DFT results

Within HSE06, the Mg_Al–Mg_Al pair in rhombohedral LaAlO3 (space group #167) (remark: the host may rearrange around Mg_Al–Mg_Al(+2); the host may rearrange around Mg_Al–Mg_Al(+1); a level of Mg_Al–Mg_Al may be missing) is found to have a transition level ε(+1/+2) measured from the VBM of 0.18 eV and a transition level ε(+1/+2) measured down from the CBM of 5.28 eV.
Substitutional C on the Dy site in Dy$_{2}$O$_{3}$ (dysprosium oxide) (space group Ia$\bar{3}$) (Wyckoff position 24d at (0.28, 0, 0.25)) was studied in r²SCAN with HSE06 band edges (remark: further charges may be stable; 4f levels left out), where its transition level ε(-1/+1) measured from the VBM equals 3.54 eV, its transition level ε(-1/+1) measured down from the CBM equals 1.94 eV, its transition level ε(-3/-1) measured from the VBM equals 5.02 eV and its transition level ε(-3/-1) measured down from the CBM equals 0.46 eV.
H_i in trigonal SrMg2Sb2 (space group #164) was studied in DD-RSH-CAM, where its transition level ε(-1/+1) measured from the VBM equals 0.61 eV and its transition level ε(-1/+1) measured down from the CBM equals 1.00 eV.
Ge_Ga in tetragonal Ga2GeTe (space group #122) was studied in HSE06, where its transition level ε(0/+1) measured from the VBM equals 1.00 eV, its transition level ε(0/+1) measured down from the CBM equals 0.13 eV, its transition level ε(-1/0) measured from the VBM equals 1.08 eV and its transition level ε(-1/0) measured down from the CBM equals 0.05 eV.
C_O in orthorhombic YOF (space group #62) was studied in r²SCAN with HSE06 band edges, where its transition level ε(+1/+2) measured from the VBM equals 3.12 eV and its transition level ε(+1/+2) measured down from the CBM equals 3.54 eV.
Within DD-RSH-CAM, Se_Tl in triclinic Tl2GeSe3 (space group #2) (Wyckoff position 2i (0.11, 0.44, 0.33)) is found to have a transition level ε(-1/+1) measured from the VBM of 0.83 eV and a transition level ε(-1/+1) measured down from the CBM of 0.91 eV.
Fe_Ga in tetragonal ordered In0.5Ga0.5N (space group #122) was studied in r²SCAN with HSE06 band edges, where its transition level ε(+2/+3) measured from the VBM equals 0.14 eV.
Mn on Ga's site in luzonite Ga3AlAs4 (space group P-43m) was studied in r²SCAN with HSE06 band edges, where its transition level ε(-1/0) measured from the VBM equals 0.20 eV and its transition level ε(-1/0) measured down from the CBM equals 1.46 eV.